Computed values

formula; symmetry; system; theory; remark; result
SrPt4Ge12; Im-3; Pt-site Au, 25% Au doping; vdW-DF-cx; doubtful: the average over energy may be far from the value at the Fermi level itself, and can even change the other way; electronic density of states near the Fermi level (within about 0.4 eV) 0.445 states/eV per atom
Mn2ZnC; P63/mmc; -; PBEsol; -; "electronic density of states near the Fermi level (within about 0.4 eV) 0.686 states/eV per atom; spin polarization near the Fermi level 8.92 %; highest spin moment of any atom 1.837 μ_B"
Zr5Ru; C2/m; Zr-site Hf (13-fold site), site fraction 1/30; r²SCAN+SOC; -; electronic density of states near the Fermi level (within about 0.4 eV) 1.082 states/eV per atom
TiNb5C3; R3; neutral Ti vacancy, 36-atom simulation cell; HSE12; -; electronic density of states near the Fermi level (within about 0.4 eV) 0.370 states/eV per atom